Computed values

When Cu2NiSn (space group P4/mmm, No. 123) (-1.5% [110] uniaxial strain) is calculated with rMS-RPBEl, the calculated band gap is 0.00 eV.